1. SrNi₂P₂(100) surface (I4/mmm), thickness t = 11.7 Å: r²SCAN work function 3.70 eV
2. Zn₃Al (P4/mmm), V_Al⁰ defect, periodic cell with 32 atoms: r²SCAN density of states within about 0.4 eV of the Fermi level 0.268 states/eV per atom
3. CaNi₄Sn₂ (I4/mcm), Fe_Ni defect, 1/16 substitution: r²SCAN density of states within about 0.4 eV of the Fermi level 0.651 states/eV per atom, spin polarisation near the Fermi level -10.10 %, largest spin moment on one atom 2.998 μB
4. Cs3IrF6 (C2/m), neutral F interstitial, 30-atom cell: r²SCAN+D3(BJ)-ATM (remark: doubtful: differences from other cells or methods may come from unequal k-meshes, smearings or other settings) largest spin moment on one atom 0.466 μB
5. TaIrRhZn (I4̄m2), Ga_Zn defect, dopant: Ga, 20%: PBEsol+DMFT largest lasting moment of a d shell in the paramagnet 0.038 μB, largest instantaneous moment of a d shell 1.193 μB
6. Mg₃PtAu₂ (P4/mmm): BLYP density of states within about 0.2 eV of the Fermi level 0.313 states/eV per atom
7. PtNi₃(100) surface (I4/mmm), thickness t = 5.4 Å: r²SCAN density of states within about 0.2 eV of the Fermi level 1.263 states/eV per atom, spin polarisation near the Fermi level -78.67 %, largest spin moment on one atom 0.974 μB
8. Au₅Zn₂Al₂(110) surface (C2/m), thickness t = 8.2 Å: r²SCAN density of states within about 0.2 eV of the Fermi level 0.309 states/eV per atom
9. Ca₄Al₂N(110) surface (I4₁/amd), thickness t = 8.5 Å: r²SCAN surface energy 0.97 J/m²
10. CuAlSSe (Cc), As substituting for S, 1 in 10: r²SCAN+D3(BJ)-ATM substitution energy 2.30 eV
11. Ti₂NbCN₂(100) surface (I4mm), thickness t = 4.6 Å: BLYP work function 2.97 eV
12. Bi2SeO6 (Ccce), (110) surface, 8.0 Å film: SCAN+rVV10 ionization potential 6.97 eV